Calculated properties

ordered GaTe0.5Se0.5 (Pm, No. 6) by HISS+SOC (remark: doubtful: it includes the strain energy of another functional's geometry) -> formation energy referenced to the R3m phases of GaSe and GaTe 16.09 meV/atom